First-principles data

[r2SCAN meta-GGA] Ta-Ni-Ru-Cu compound TaNiRuCu [Pmmm, no. 47]: rigidity modulus = 107 GPa, elastic modulus = 280 GPa, ν = 0.31, theoretical density = 12.7 g/cm3, bulk modulus B = 240 GPa, A^U = 0.87